Crystal  Symmetry  Case  Functional  Remark  Result
cadmium(II) telluride  F-43m  30° Shockley partial dislocation, Burgers vector 1/6⟨112⟩, line along ⟨110⟩, glide plane (111), core structure: glide set, unreconstructed, dipole array with cores 22 Å apart  r²SCAN  not checked against measurements  most acute bond angle at the tellurium core 80 °; widest bond angle at the tellurium core 142 °; min. ΔV_Voronoi/V_bulk, Te core -2.7 %; max[(V_Voronoi − V_bulk)/V_bulk] over atoms at the Te core 6.2 %
columbium  Im-3m  (001)[100] shear loading, all other σ_ij = 0  r²SCAN  this method missed its lab check; the structure may change to another form before the highest stress; the crystal gives way abruptly  ideal shear strength τ_max (first peak of true stress vs. strain) 13.0 GPa